Simulation summary

When the removal of one surface atom as SiF(g) on Si(100)-(2×1) with one OH and one H on each dimer, all OH on the same side of the dimer row, after replacing 1.7 OH per nm² by F (surface area of 1.18 nm² per cell) is calculated with HSE06//r2SCAN+rVV10 (remark: not checked against measurements; an upper bound), the minimum removal energy over the sites sampled, any ligands coming from the surface is 6.11 eV. We ran r2SCAN+rVV10 on the removal of one surface atom as AsCl3(g) on GaAs (110) surface, bare before adsorption, with 8.9 × 10¹⁴ Cl atoms/cm² adsorbed (surface area of 1.35 nm² per cell) (remark: not checked against measurements; a rebuilt layer, which a real surface needn't reach; an upper bound) and found that its minimum removal energy over the sites sampled, any ligands coming from the surface is 3.43 eV. When the removal of one surface atom as AlCl3(g) on initially bare a-Al2O3 after replacement of 7.2 O/nm² with Cl (2 Cl per O replaced) (surface area of 1.11 nm² per cell) is calculated with rev-vdW-DF2//r2SCAN+rVV10 (remark: not checked against measurements; a rebuilt layer, which a real surface needn't reach; an upper bound; one patch of a glass that a learned potential made), the minimum removal energy over the sites sampled, any ligands coming from the surface is 0.89 eV. When the removal of one surface atom as HfF4(g) on hydroxylated monoclinic-phase HfO2(-111) with 2.3 terminal OH/nm² and 2.3 bridging OH/nm², after adsorbing 3.1 HF/nm² (surface area of 1.31 nm² per cell) is calculated with HSE06//r2SCAN+rVV10 (remark: not checked against measurements; an upper bound), the minimum removal energy over the sites sampled, any ligands coming from the surface is 6.73 eV. When the removal of one surface atom as PtCl2(g) on initially bare Pt(111), after adsorbing 3.7 Cl per nm² (0.80 nm² cell) is calculated with r2SCAN+rVV10 (remark: not checked against measurements; an upper bound), the minimum removal energy over the sites sampled, any ligands coming from the surface is 5.19 eV. We ran RPBE//r2SCAN+rVV10 on the removal of one surface atom as GeF4(g) on Si0.5Ge0.5(100)-(2×1), with one Cl on each dimer atom, after replacing 4.9 Cl per nm² by F (surface area of 1.23 nm² per cell) (remark: not checked against measurements; a rebuilt layer, which a real surface needn't reach; an upper bound; one random arrangement of the alloy) and found that its minimum removal energy over the sites sampled, any ligands coming from the surface is 5.24 eV. When the removal of one surface atom as ZrF4(g) on rearranged fluorinated m-ZrO2(-111) with surface F, after 4.5 O/nm² are each replaced by 2 F (surface area of 1.33 nm² per cell) is calculated with r2SCAN+rVV10 (remark: not checked against measurements; a rebuilt layer, which a real surface needn't reach; an upper bound), the minimum removal energy over the sites sampled, any ligands coming from the surface is 2.71 eV. We ran RPBE//r2SCAN+rVV10 on the removal of one surface atom as Ni(g) on H-adsorbed NiSi(010) (21.3 atoms/nm² on the bare surface, Pnma setting with b shortest) (surface area of 1.13 nm² per cell) (remark: not checked against measurements; a rebuilt layer, which a real surface needn't reach; an upper bound; the starting surface has a lower form) and found that its minimum removal energy over the sites sampled, any ligands coming from the surface is 5.08 eV. We ran RPBE//r2SCAN+rVV10 on the removal of one surface atom as RuBr4(g) on initially clean Ru(0001) after adsorption of 7.9 Br atoms per nm² (surface area of 0.76 nm² per cell) (remark: not checked against measurements; an upper bound) and found that its minimum removal energy over the sites sampled, any ligands coming from the surface is 4.89 eV. We ran r2SCAN+rVV10 on the removal of one surface atom as AlCl3(g) on HCl/AlN(10-10) (6.5 molecules nm⁻² adsorbed on the clean surface) (surface area of 0.93 nm² per cell) (remark: not checked against measurements; an upper bound) and found that its minimum removal energy over the sites sampled, any ligands coming from the surface is 6.46 eV. When the removal of one surface atom as GeBr4(g) on bare buckled-dimer Ge(100), p(2×2) cell, following HBr adsorption to 4.7 × 10¹⁴ molecules cm⁻² (surface area of 1.28 nm² per cell) is calculated with rev-vdW-DF2//r2SCAN+rVV10 (remark: not checked against measurements; a rebuilt layer, which a real surface needn't reach; an upper bound), the minimum removal energy over the sites sampled, any ligands coming from the surface is 3.54 eV. When the removal of one surface atom as MoS(g) on initially bare Mo(110), after adsorbing 14.3 S per nm² (0.84 nm² cell) is calculated with RPBE//r2SCAN+rVV10 (remark: not checked against measurements; a rebuilt layer, which a real surface needn't reach; an upper bound), the minimum removal energy over the sites sampled, any ligands coming from the surface is 5.04 eV.